First-principles data

Compound & Space group & Functional & Remark & Result \\
\hline
Ge$_{2}$Ir$_{2}$MgZn$_{3}$ & P3m1 & DFT (r2SCAN) & - & elastic shear modulus 60.9 GPa; Young's modulus 160 GPa; Poisson's ratio ν 0.31; D$_{calc}$ 9.86 g/cc; bulk modulus (K) 137 GPa; universal anisotropy index A^U 0.67 \\
BaMg$_{9}$Zn$_{2}$ & I4$_{1}$/amd & DFT (r2SCAN) & - & elastic shear modulus 31.8 GPa; Young's modulus 74.7 GPa; Poisson's ratio ν 0.17; D$_{calc}$ 2.85 g/cc; bulk modulus (K) 38.2 GPa; universal anisotropy index A^U 0.01 \\
Ba5Sr7Ca & C2/m & DFT (r2SCAN) & - & Bader partial charge averaged over Ba sites 0.28 e; Bader partial charge averaged over Sr sites -0.09 e; Bader partial charge averaged over Ca sites -0.72 e \\
O$_{12}$P$_{3}$V$_{2}$ & P2$_{1}$/c & r²SCAN+U & - & μ$_{0M}$ 0.057 T \\
Ca$_{3}$Cr$_{2}$H$_{12}$ & P$\bar{3}$m1 & DFT (r2SCAN) & - & E$_{hull}$ 35 meV atom⁻¹; cohesive energy of the solid 2.80 eV atom⁻¹; D$_{calc}$ 2.23 g/cc \\
F$_{4}$MgMn & Cm & hybrid DFT (HSE06) & - & highest Mn on-site moment magnitude within atom-centered spheres 4.21 μ_B \\
K$_{3}$Se$_{6}$Sm$_{2}$Y & C2/m & hybrid DFT (HSE06) & 4f levels left out & computed band gap 2.7 eV \\
C$_{16}$H$_{14}$FeN$_{6}$S$_{4}$ & P$\bar{1}$ & hybrid DFT (HSE06) & - & computed direct band gap 2.29 eV \\
CsEuO$_{8}$W$_{2}$ & C2/c & DFT (r2SCAN) & - & computed band gap 0.5 eV \\
ScZn2Ge & P4/mmm & DFT (r2SCAN) & - & atomic volume 16 A^3/atom \\
In$_{2}$SnTe$_{4}$ & P$\bar{4}$2m & r²SCAN+rVV10 & - & density of states at the Fermi level with spin-orbit coupling 0.04 per eV per atom \\
GeLa$_{2}$NiPt$_{6}$ & C2/m & DFT (r2SCAN) & - & Re(ε) at 633 nm -0.51; imaginary dielectric function ε$_{2}$(633 nm) 26 \\
CdCrO$_{6}$Pu & P$\bar{3}$1c & r²SCAN shifted to the HSE06 gap & - & refractive index at 589 nm (E ⊥ c) 2.38; n$_{c}$(589 nm) 1.87 \\
Ti2Ni2Ag & P4/mbm & DFT (r2SCAN) & - & Ti–Ni nearest-neighbor distance 2.50 Å; Ni–Ag nearest-neighbor distance 2.73 Å \\
Cd2ScTaO6 & P21/c & DFT (r2SCAN) & - & Bader partial charge averaged over Cd sites 1.34 e; Bader partial charge averaged over Sc sites 2.13 e; Bader partial charge averaged over Ta sites 3.03 e; Bader partial charge averaged over O sites -1.31 e \\
AgCoF$_{6}$Ru & P$\bar{3}$1c & r²SCAN+U & - & V$_{zz}$(Ag) -2.61 ×10²¹ V/m²; EFG asymmetry parameter η at the Ag site 0.00; V$_{zz}$(Co) 9.35 ×10²¹ V/m²; EFG asymmetry parameter η at the Co site 0.00; Co quadrupolar coupling constant C$_{Q}$ (absolute value) 95.0 MHz; max. NQR freq. (Co) 20.3 MHz \\
6H-Ba$_{3}$O$_{9}$Sb$_{2}$Zn & - & r²SCAN + spin-orbit coupling & - & band gap E$_{g}$ including spin-orbit coupling (r2SCAN) 3.09 eV \\
Ca$_{2}$HfN$_{4}$Nb & P2/m & DFT (r2SCAN) & - & density of states at the Fermi level with spin-orbit coupling 0.22 per eV per atom; cohesive energy per atom with spin-orbit coupling (SOC) 6.05 eV atom⁻¹ \\
cesium hexachlorotungstate(V) & R$\bar{3}$ & r²SCAN+U+rVV10 & - & effective hole mass parallel to the ab plane 39 m_e; hole effective mass along the c axis 47 m_e \\
EuGeMn$_{2}$N & Cmcm & DFT (r2SCAN) & - & Eu atomic magnetic moment μ(Eu) 6.54 μ_B; N atomic magnetic moment μ(N) -0.09 μ_B \\
K-phase NO$_{2}$SiY & C2/c & r²SCAN + spin-orbit coupling & - & band gap E$_{g}$ including spin-orbit coupling (r2SCAN) 4.79 eV \\
strontium azide & Fddd & DFT (r2SCAN) & - & electron DOS mass m$_{de}$ 0.98 m_e; electron effective density of states (Nc) at room temperature 2.4e+19 per cm³; E$_{CB2}$ − E$_{CB1}$ 0.55 eV; effective mass of holes 5.5 m_e; effective hole mass for density of states calculations 16 m_e; effective density of states in the valence band at room temperature 1.6e+21 per cm³ \\
CrNiRb$_{2}$S$_{4}$ & Fddd & r²SCAN+rVV10 & - & Cr–S nearest-neighbor distance 2.13 Å; Ni–S nearest-neighbor distance 2.20 Å; Rb–S nearest-neighbor distance 3.31 Å \\
Cu$_{2}$Te$_{3}$ & C2/m & hybrid DFT (HSE06) & - & computed energy gap including spin-orbit interaction 0.00 eV \\